{"compound": "AlN", "system": "H interstitial defect adjacent to a vacancy on the Al sublattice (H_{i}–V_{Al}), charge 0, spin 1, about Cs symmetry, nucleus: N with 3 Al at 1.83 to 1.84 Å, 3.35 Å from the atom with the most spin", "method": "hybrid DFT (HSE06)", "isotropic ¹⁴N hyperfine coupling a [MHz]": 9.82, "axial ¹⁴N hyperfine coupling b (A∥ = a + 2b) [MHz]": 5.50, "quadrupole coupling eQVzz/h of ¹⁴N [MHz]": 1.39, "field-gradient asymmetry η": 0.00, "net spin on the atom (in its Voronoi cell) [electrons]": 0.230, "net s spin on the atom (in its PAW sphere) [electrons]": 0.010}
{"compound": "wurtzite (B4) ZnO with a bare (10-10) surface", "system": "Mo atom (in ClMoO2; bonded to 2 O and Cl, and to 2 O of the surface) of the adsorbed product of the step MoO2Cl2 → MoO2Cl* + Cl*, surface coverage 0.75 nm⁻²", "method": "PBEsol ΔSCF on r2SCAN+rVV10 geometries", "remark": "its lab check passed, but had no case like this; its calibration, in a metal, may not carry over; the product may have lower forms; less sure, as electrons probably drifted into a level that the hole pulls down; functionals disagree widely; less sure for a transition metal in a compound", "core-level Mo 3d5/2 binding energy (from the vacuum level of the adsorbate-free surface, calibrated to one measured line) [eV]": 237.05}
{"compound": "Pca2₁ HfO2 with 6.25% Sr on cation sites and compensating vacancies on 3.12% of O sites, dopants filling adjacent cation planes perpendicular to the b axis in turn", "system": "no applied stress or strain, modeled with a Hf30Sr2O62 cell", "method": "r2SCAN+rVV10", "effective coordination number of Sr": 6.9, "mean bond length of Sr [Å]": 2.477, "effective coordination number of Hf": 6.5, "mean bond length of Hf [Å]": 2.122, "effective coordination number of O": 3.3, "mean bond length of O [Å]": 2.124}
{"compound": "amorphous In-Zn-O with In:Zn = 1:3", "system": "O atom (bonded to 2 In and 2 Zn at 1.91 to 2.33 Å), defect-free quenched configuration #3", "method": "DFT (r2SCAN)", "remark": "such values missed their lab check; a learned potential made the glass", "quadrupole coupling C_Q of ¹⁷O [MHz]": -2.71, "field-gradient asymmetry η": 0.65}